DFT results

Calculations on a (100) film of La₂ScGe₂ (about 8 Å thick (on the ordered crystal's own axes), with Y for the outermost La) with MS0 yield a density of states within about 0.2 eV of the Fermi energy of 1.096 states/eV per atom.

With MACE-MPA-0 (machine-learned potential), we obtain for neutral Va(Hf) (site 2 of 3) in trigonal Hf₃ZrSe₇Te (P3m1) (36-atom cell, from the pure elements) (remark: doubtful: it includes the strain energy of another functional's geometry) an E_f of 7.0 eV.

Calculations on tetragonal LaPdSi (I4₁md) with r2SCAN yield a cell length a of 4.280 Å, a length of lattice vector c of 14.68 Å, a ρ of 6.752 g cm⁻³, a mean distance to the closest neighbouring atom of 2.710 Å and a shortest nearest-neighbor distance of 2.457 Å.

Calculations on Sc(W) in orthorhombic tungsten diphosphide (1 in 12) with r2SCAN yield a density of states within about 0.4 eV of the Fermi energy of 0.210 states/eV per atom.

Calculations on tetragonal Ti₂NbSb (P4/mmm) with r2SCAN yield a cell length a of 3.481 Å, a length of lattice vector c of 5.977 Å, a ρ of 7.118 g cm⁻³, a mean distance to the closest neighbouring atom of 2.870 Å and an average distance from Ti to its 10 nearest neighbors of 2.901 Å.

Calculations on a (0001)-oriented surface of rhombohedral ScFe₆Ge₄ (R3̄m) (19.6 Å film) with vdW-DF2 (remark: not the ground state) yield a work function of 5.1 eV.

Calculations on a (100)-oriented surface of tetragonal CeZn₂Al₂ (I4/mmm) (6.2 Å film) with PBEsol (remark: doubtful) yield an E_surf of 1.4 J m⁻².

Calculations on the (110) surface of TaAl (I41/amd) (11.1 Å film) with PBEsol yield an E_surf of 2.5 J m⁻².